Crystal & Case & Functional & Remark & Result \\
\hline
amorphous SiO$_{2}$ film surface with an areal OH density of 4.1/nm² & reaction C3H9Si* + NH3 → C3H11NSi + H* at a full inhibitor layer of (dimethylamino)trimethylsilane (bound by SiMe3(NMe2) + H* → SiC3H9* + C2H7N; 2.8 per nm²), 1.45 nm² supercell, gas pressure 10 Pa & transition-state theory on HSE06-D3(BJ)//r2SCAN+rVV10 & r2SCAN+rVV10 missed its lab check on layers' densities and losses; one patch of a glass that a learned potential made; the loss may only thin the layer; the slab has a lower form & log10(r$_{net}$ / s⁻¹) per site at 150 °C, competing reactions neglected -12.3; log10(r$_{net}$ / s⁻¹) per site at 250 °C, competing reactions neglected -9.9; log10(r$_{net}$ / s⁻¹) per site at 350 °C, competing reactions neglected -8.3; log10(r$_{net}$ / s⁻¹) per site at 450 °C, competing reactions neglected -7.1 \\
amorphous HfO$_{2}$ film surface with an areal OH density of 6.7/nm² & reaction Ru(tmm)(CO)3 → Ru(tmm)(CO)2* + CO (Ru(tmm)(CO)3 = tricarbonyl(trimethylenemethane)ruthenium) at a full inhibitor layer of aniline (bound by aniline + OH* → C6H6N* + H2O; 4.2 per nm²), 1.19 nm² supercell, gas pressure 10 Pa & transition-state theory on rev-vdW-DF2//r2SCAN+rVV10 & not checked against measurements; a surface atom is drawn up, over an unknown barrier; from a constrained structure, not a true saddle; one patch of a glass that a learned potential made; the final products' energy is unknown; with estimated vibrations & log10(r$_{net}$ / s⁻¹) per site at 150 °C, competing reactions neglected -38.4; log10(r$_{net}$ / s⁻¹) per site at 250 °C, competing reactions neglected -31.1; log10(r$_{net}$ / s⁻¹) per site at 350 °C, competing reactions neglected -26.2 \\
a-Si$_{3}$N$_{4}$ with 4.3 NH$_{2}$/nm² and 4.3 NH/nm² & reaction N-H* + MoCl5 → N-MoCl4* + HCl at a full inhibitor layer of CF3C2H4SH (bound by CF3C2H4SH + NH2* → C3H4SF3* + NH3; 3.4 per nm²), 1.16 nm² supercell, gas pressure 10 Pa & transition-state theory on HSE06-D3(BJ)//r2SCAN+rVV10 & not checked against measurements; from a constrained structure, not a true saddle; its edge-sharing tetrahedra may be unusually reactive; one patch of a glass that a learned potential made; the separated products may be too high; the slab has a lower form; with estimated vibrations & log10(r$_{net}$ / s⁻¹) per site at 250 °C, competing reactions neglected -7.2; log10(r$_{net}$ / s⁻¹) per site at 400 °C, competing reactions neglected -6.1; log10(r$_{net}$ / s⁻¹) per site at 550 °C, competing reactions neglected -5.3 \\
bare Ru(0001) surface & reaction Ru(tmm)(CO)3 → Ru(tmm)(CO)2* + CO* (Ru(tmm)(CO)3 = tricarbonyl(trimethylenemethane)ruthenium) at a full inhibitor layer of 1,2,4-triazole (bound by triazole → C2H3N3*; 3.8 per nm²), 1.57 nm² supercell, gas pressure 10 Pa & transition-state theory on optB88-vdW//r2SCAN+rVV10 & not checked against measurements; an unconfirmed saddle; the inhibitors move aside, over an unknown barrier; the product can fall back, so it assumes a further step that takes 1 s; with estimated vibrations & log10(r$_{net}$ / s⁻¹) per site at 150 °C, competing reactions neglected -3.9; log10(r$_{net}$ / s⁻¹) per site at 250 °C, competing reactions neglected -3.9; log10(r$_{net}$ / s⁻¹) per site at 350 °C, competing reactions neglected -5.4 \\
pristine TiN(100) & reaction AlMe3 → AlMe2* + Me* (AlMe3 = trimethylaluminium), 1.16 nm² supercell, gas pressure 10 Pa & transition-state theory on r2SCAN+rVV10 & this method missed its lab check on sticking probabilities; the product can fall back, so it assumes a further step that takes 1 s; with estimated vibrations & log10(r$_{net}$ / s⁻¹) per site at 150 °C, competing reactions neglected -13.2; log10(r$_{net}$ / s⁻¹) per site at 250 °C, competing reactions neglected -10.8; log10(r$_{net}$ / s⁻¹) per site at 350 °C, competing reactions neglected -9.1; log10(r$_{net}$ / s⁻¹) per site at 450 °C, competing reactions neglected -8.6 \\
amorphous Al$_{2}$O$_{3}$ film surface with an areal OH density of 7.2/nm² & reaction [C2H5O]* + MoCl5 → Cl* + [C2H5O]MoCl4 at a full inhibitor layer of ethanol (bound by EtOH + OH* → C2H5O* + H2O; 5.4 per nm²), 1.11 nm² supercell, gas pressure 10 Pa & transition-state theory on r2SCAN+rVV10 & not checked against measurements; from a constrained structure, not a true saddle; in the adsorbed product the ligand only bridges to the surface; one patch of a glass that a learned potential made; the slab has a lower form; with estimated vibrations & log10(r$_{net}$ / s⁻¹) per site at 250 °C, competing reactions neglected 2.0; log10(r$_{net}$ / s⁻¹) per site at 400 °C, competing reactions neglected 1.0; log10(r$_{net}$ / s⁻¹) per site at 550 °C, competing reactions neglected 0.4 \\
bare W(110) & reaction MoCl5 → MoCl4* + Cl* at a full inhibitor layer of p-toluidine (bound by toluidine → C7H8N* + ½ H2; 2.0 per nm²), less one molecule per cell,, 1.48 nm² cell, gas at 10 Pa & transition-state theory on optB88-vdW//r2SCAN+rVV10 & not checked against measurements; from a constrained structure, not a true saddle; other bonds change too; the product can fall back, so it assumes a further step that takes 1 s; with estimated vibrations & log10(r$_{net}$ / s⁻¹) per site at 250 °C, competing reactions neglected 1.1; log10(r$_{net}$ / s⁻¹) per site at 400 °C, competing reactions neglected 1.1; log10(r$_{net}$ / s⁻¹) per site at 550 °C, competing reactions neglected 1.0 \\
bare Mo(110) & reaction C6H13* + H2 → C6H14 + H* at a full inhibitor layer of hexanethiol (bound by HexSH → C6H13* + S* + ½ H2; 2.6 per nm²), 1.54 nm² cell, gas at 10 Pa & transition-state theory on rev-vdW-DF2//r2SCAN+rVV10 & r2SCAN+rVV10 missed its lab check on layers' densities and losses; the loss may only thin the layer & log10(r$_{net}$ / s⁻¹) per site at 150 °C, competing reactions neglected 0.3; log10(r$_{net}$ / s⁻¹) per site at 250 °C, competing reactions neglected 0.9; log10(r$_{net}$ / s⁻¹) per site at 350 °C, competing reactions neglected 1.2; log10(r$_{net}$ / s⁻¹) per site at 450 °C, competing reactions neglected 1.5 \\